gas-phase dissociative ionization e⁻ + GaH3(SMe2) → GaH3⁺ (as loosely held pieces) + Me2S + 2 e⁻ by ωB97M-V//ωB97X-D3(BJ) (remark: not checked against measurements) -> thermochemical threshold energy at 0 K 10.96 eV
BH decomposition (BH* → B* + H*) over F-modified Mo(110) with 10.7 F adatoms per nm², 1.12 nm² cell by rev-vdW-DF2 (remark: not checked against measurements; the layer rearranges into a higher form than its reference, and a lower one may exist; the layer has a lower arrangement that the search missed) -> reaction energy (each species adsorbed separately) 0.17 eV